DFT results

| crystal | space group | system | functional | remark | result | measured |
|---|---|---|---|---|---|---|
| Al1 Li1 Si2 Y1 | Imm2 | (100) facet, t<sub>film</sub> = 8.1 Å | DFT (PBEsol) | doubtful: it includes the strain energy of another functional's geometry | surface energy 1.12 J/m² | - |
| osbornite (TiN) | - | - | vdW-DF-cx | - | density of states within about 0.4 eV of the Fermi level 0.415 states/eV per atom | - |
| Ca1 Ga2 | P6<sub>3</sub>/mmc | (10-10) facet, t<sub>film</sub> = 15.3 Å | DFT (r2SCAN) | - | surface energy 1.48 J/m² | - |
| GeSiO4 | P-421m | (100) surface, 6.5 Å film | DFT (PBE) | doubtful: it includes the strain energy of another functional's geometry | surface energy 0.89 J/m² | - |
| Cd1 Hf1 | P4/nmm | (110) facet, t<sub>film</sub> = 6.4 Å | DFT (PBE) | doubtful: it includes the strain energy of another functional's geometry | surface energy 1.42 J/m² | - |
| hcp Re | - | (11-20) facet, t<sub>film</sub> = 4.1 Å | DFT (PBEsol) | - | work function 4.50 eV | work function = 5.08 eV (single crystal, (11-20) face, clean surface, field emission) |
| As1 In4 N1 P2 | R3m | - | DFT (PBE) | - | lattice constant a 4.090 Å; lattice constant c 40.45 Å; density 5.186 g/cm³; mean distance to the nearest neighbour 2.447 Å; shortest distance between two atoms 2.189 Å | - |
| Ba1 Li2 Si1 | Pmmn | - | DFT (PBE) | - | density of states within about 0.4 eV of the Fermi level 0.199 states/eV per atom | - |
| Hf1 O2 | - | film with its surfaces parallel to the (001) planes, thickness ≈ 8 Å, W substituted for the outermost Hf | DFT (PBEsol) | - | ionization potential 3.77 eV | - |
| Co1 Hf1 Ni1 Si2 | I-4m2 | Ga-on-Si substitution (Ga<sub>Si</sub>), 1 out of 10 | r2SCAN+rVV10 | - | density of states within about 0.4 eV of the Fermi level 0.426 states/eV per atom; spin polarisation near the Fermi level 7.57 %; largest spin moment on one atom 0.910 μB | - |
| Al2 As3 Ga2 P1 | Fmm2 | - | DFT (r2SCAN) | - | theoretical band gap 1.61 eV | - |
| Ti5VC6 | C2/m | (010) surface, 13.6 Å film | DFT (PBE) | - | density of states within about 0.2 eV of the Fermi level 0.306 states/eV per atom | - |
| Ti2V2Si3Ge | Fmm2 | - | DFT (PBEsol) | - | energy of formation -0.46 eV per atom | - |
| Co3 Cu2 | Immm | (001) facet, t<sub>film</sub> = 6.3 Å | vdW-DF-cx | - | density of states within about 0.2 eV of the Fermi level 1.002 states/eV per atom; spin polarisation near the Fermi level -68.77 %; largest spin moment on one atom 1.655 μB | - |
| In3PAsSb | Imm2 | - | SevenNet-0 (machine-learned potential) | - | bulk modulus 43 GPa | - |
| Cu2Ga2S3Se | C2 | - | DFT (PBEsol) | - | theoretical widest gap near the Fermi level 0.559 eV; theoretical gap between filled and empty levels 0.559 eV | CuGaS1.5Se0.5 (alloy, I-42d): optical gap = 2.14 eV (temperature not clearly stated, probably 77 K, absorption) |
| BiRuO3 | R3c | Pb substituting for Bi, 1 in 6 | DFT (PBEsol) | - | substitution energy -0.03 eV | - |
| F6 Li1 P1 | R-3 | neutral F monovacancy (V<sub>F</sub>), (0001) biaxial strain ε = +3% (indexed on the ordered crystal's axes), 32 atoms per cell, elemental reference states | DFT (PBE) | - | defect formation energy 4.88 eV | - |
| B1 Rh1 | P6<sub>3</sub>/mmc | neutral Rh monovacancy (V<sub>Rh</sub>), 32-atom host supercell | DFT (PBEsol) | - | density of states within about 0.4 eV of the Fermi level 0.181 states/eV per atom | - |
| Ga3 In1 S6 | R3 | neutral In self-interstitial (In<sub>i</sub>), 30-atom host supercell | DFT (PBE) | - | largest shift of a host atom 0.569 Å | - |
| Al2 O7 Si2 | C2/c | - | rigid-ion Morse (force field) | - | volume 10.3 Å³ per atom | - |
| CrNbO4 | I-4m2 | - | DFT (PBEsol) | - | net moment 0.49 μB per atom | - |
| Br1 I3 P4 Sn4 | Cm | - | rev-vdW-DF2 | - | hole mass (harmonic mean over directions) 0.616 m_e | - |
| L10 PdPt | P4/mmm | - | MACE-MPA-0 (machine-learned potential) | - | energy of mixing from Pd and Pt in the Fm-3m structure -32.46 meV/atom | - |